Computed values

compound, symmetry, functional, remark, "barrier to splitting gaseous CH4 by a learned potential, which relaxed the structures [eV]", "transition-state energy for splitting CH4 by a learned potential, which relaxed the structures [eV]"
P1 Rh1 Th1(10-12) surface, P63/mmc, "PET-MAD, on structures that it relaxed and DFT didn't", "on (10−12), nearest to Rh and Th", 0.73, 0.73